DFT results

When the (Mg(Ga) + V(Ga)) complex in β-Ga2O3 (on a 4-coordinated Ga (⟨Ga–O⟩ = 1.84 Å) and a 6-coordinated Ga (⟨Ga–O⟩ = 2.00 Å), M = 1 μB (q = +1) and 2 μB (q = 0), metastable structure at q = +1, 0) is calculated with DD-r2SCAN (remark: the same atoms are lower as another defect; may be a broken-symmetry spin state; one charge is never the lowest (negative U); the pair isn't bound at some charges), the ΔQ (+1/0) is 2.46 amu^½ Å and the maximum ionic displacement between the +1 and 0 charge states is 0.14 Å. We ran r2SCAN+rVV10 on a short-circuited TiN(001)/PbZr0.5Ti0.5O3(001)/TiN(001) heterostructure with PbZr0.5Ti0.5O3 in the tetragonal P4mm phase (16 cation planes thick, ending in (Zr,Ti)O2 below and PbO above, ordered alloy, rock-salt TiN strained to fit the film, abrupt single-domain model, polarized toward the top interface, planes counted from the interface that the polarization points away from) (remark: not checked against measurements; the electrode is strained by up to 5.5%) and found that its avg. cation Bader charge, cation plane no. 7 is 2.45 e, its avg. cation Bader charge, cation plane no. 8 is 1.40 e, its avg. cation Bader charge, cation plane no. 9 is 2.45 e, its avg. cation Bader charge, cation plane no. 10 is 1.40 e, its avg. cation Bader charge, cation plane no. 11 is 2.45 e and its avg. cation Bader charge, cation plane no. 12 is 1.40 e. When the 12 O atoms (those within 4 Å of the defect) at an O vacancy holding one H (charge -1; as H on metal; the missing O was bonded to 3 In and 1 Zn; nearest metals In at 2.0 Å, Zn at 2.4 Å, In at 2.4 Å, In at 2.5 Å and Zn at 2.9 Å) in amorphous indium gallium zinc oxide with an atomic ratio of In:Ga:Zn = 2:1:3 is calculated with r2SCAN (remark: not checked against measurements; a learned potential made the glass; metals trap two of the electrons, and in HSE06 such forms are almost never as stable as charge +1; includes a lasting rearrangement of the glass; without the cell's charged background, about 0.2 eV higher per unit of positive charge), the average initial-state O 1s BE shift vs. the same atoms in the defect-free cell is 0.00 eV. When an O atom (bonded to 2 In and 2 Ga at 1.91 to 2.24 Å) in amorphous indium gallium oxide with an atomic In:Ga ratio of 3:1 (sample 5, generated by quenching, no defect introduced) is calculated with HSE06 on r2SCAN geometries (remark: such values missed their lab check; a learned potential made the glass), the ¹⁷O QCC (C_Q) is -3.19 MHz.